DFT results

[DFT-PBE] (10-11) rhombohedral Sb surface, 10.8-Å-thick slab: γ_surf = 0.27 J m-2
[PET-OMAD-S (machine-learned potential)] (001) C49 TiSi2 surface (space group Cmcm), 8.9-Å-thick slab: γ_surf = 1.85 J m-2
[DFT-PBEsol] Zr2AlC MAX phase (space group P63/mmc), (11-20) surface, 6.5 Å film (remark: doubtful: it includes the strain energy of another functional's geometry): γ_surf = 2.14 J m-2
[DFT (LDA)] (001) beta-FeB surface, 5.9-Å-thick slab (remark: doubtful: it includes the strain energy of another functional's geometry): γ_surf = 3.65 J m-2
[EAM (force field)] (110) B2 MgAu surface (space group Pm-3m), 4.7-Å-thick slab: γ_surf = 0.41 J m-2
[DFT-PBE] (100) BeZn4Se5 surface (space group I-4m2), 5.9-Å-thick slab: γ_surf = 0.36 J m-2
[PET-OMat-S (machine-learned potential)] (001) CaWO4 surface (space group I41/a), 5.8-Å-thick slab: γ_surf = 0.36 J m-2
[DFT-PBE] (11-20) ZrWN2 surface (space group P-6m2), 5.5-Å-thick slab: γ_surf = 0.74 J m-2
[PBE+D3] wurtzite AlP (space group P63mc), (11-20) surface, 9.7 Å film (remark: doubtful: it includes the strain energy of another functional's geometry): γ_surf = 1.03 J m-2
[revPBE] rock-salt YBi (space group Fm-3m), (001) surface, 15.8 Å film (remark: doubtful: it includes the strain energy of another functional's geometry): γ_surf = 0.39 J m-2
[DFT (LDA)] Ga2Al2As3Sb (space group R3m), (11-20) surface, 8.3 Å film (remark: doubtful: it includes the strain energy of another functional's geometry): γ_surf = 0.73 J m-2
[WC] (100) TaMo surface (space group Cmmm), 11.2-Å-thick slab (remark: doubtful: it includes the strain energy of another functional's geometry): γ_surf = 3.54 J m-2
[DFT-PBE] (111) B32 LiZn surface, 7.0-Å-thick slab: γ_surf = 0.86 J m-2
[DFT (r2SCAN)] (11-20) GaAlAs2 surface (space group P3m1), 4.0-Å-thick slab: γ_surf = 0.60 J m-2
[DFT (r2SCAN)] (010) SrTaNO2 surface (space group Pmc21), 11.5-Å-thick slab (remark: doubtful: it includes the strain energy of another functional's geometry): γ_surf = 1.89 J m-2
[DFT-PBEsol] D019 MoCo3 (space group P63/mmc), (0001) surface, 8.2 Å film (remark: doubtful: it includes the strain energy of another functional's geometry): γ_surf = 3.03 J m-2
[DFT-PBE] L12 Pt3Mn (space group Pm-3m), (111) surface, 4.5 Å film: γ_surf = 1.64 J m-2
[DFT (LDA)] CaZnF4 (space group I41/a), (001) surface, 11.2 Å film (remark: doubtful: it includes the strain energy of another functional's geometry): γ_surf = 0.71 J m-2
[DFT-PBEsol] (11-20) WAlN2 surface (space group P3m1), 8.9-Å-thick slab: γ_surf = 1.50 J m-2
[PET-OMat-S (machine-learned potential)] Si3CGe2 (space group P3m1), (11-20) surface, 7.3 Å film: γ_surf = 0.59 J m-2
[DFT (r2SCAN)] (110) TiGeSi surface (space group Fdd2), 4.2-Å-thick slab: γ_surf = 1.32 J m-2
[DFT-PBE] CdHgSe2 (space group P3m1), (11-20) surface, 4.4 Å film: γ_surf = 0.13 J m-2
[SevenNet-0 (machine-learned potential)] (100) tetragonal SrTiO3 surface (space group I4/mcm), 8.3-Å-thick slab: γ_surf = 0.94 J m-2
[PBE+D3(BJ)] (101) CuO surface (space group P42/mmc), 5.0-Å-thick slab (remark: doubtful: it includes the strain energy of another functional's geometry): γ_surf = 0.90 J m-2
[PET-OMAD-S (machine-learned potential)] (001) CrB-type SrSi surface, 16.2-Å-thick slab: γ_surf = 0.68 J m-2
[DFT-PBE] (001) W3Ge2Si4 surface (space group C2/m), 9.0-Å-thick slab (remark: doubtful: it includes the strain energy of another functional's geometry): γ_surf = 2.60 J m-2
[PET-OMAD-S (machine-learned potential)] HfMoN2 (space group Pnnm), (100) surface, 5.0 Å film: γ_surf = 2.04 J m-2
[PET-OMat-S (machine-learned potential)] (100) In2AlP2Sb surface (space group Imm2), 6.3-Å-thick slab: γ_surf = 0.54 J m-2
[optB88-vdW] (11-20) AuCd surface (space group R-3m), 10.5-Å-thick slab (remark: doubtful: it includes the strain energy of another functional's geometry): γ_surf = 0.80 J m-2
[SevenNet-0 (machine-learned potential)] (11-20) In2AlP2As surface (space group P3m1), 6.2-Å-thick slab: γ_surf = 0.56 J m-2
[DFT-PBEsol] CuPt-ordered Ga2AsSb (space group R3m), (11-20) surface, 4.2 Å film: γ_surf = 0.47 J m-2
[DFT-PBE] heazlewoodite (Ni3S2), (10-11) slab, 4.1-Å-thick slab: γ_surf = 0.72 J m-2